| Compound | Symmetry | Functional | Formation enthalpy [eV per atom] |
|---|---|---|---|
| HfVAlC | P6<sub>3</sub>mc, no. 186 | PBEsol | -0.6 |
| PdPtHg2 | Cmcm | r2SCAN | -0.1 |
| MoSbAsTe<sub>2</sub> | P3m1, no. 156 | HSE06+D3 | -0.1 |
| NaLaO<sub>2</sub> | R-3m, no. 166 | r2SCAN | -2.8 |
| Mg<sub>17</sub>Ga<sub>12</sub> | I-43m, no. 217 | r2SCAN | -0.1 |
| Li2Mg(CO3)2·2H2O | P21/c | r²SCAN+rVV10 | -1.7 |
| YNi<sub>3</sub>Zn<sub>9</sub> | C2/m, no. 12 | r2SCAN | -0.3 |
| Pb7BiTe8 | Fm-3m | r2SCAN | -0.4 |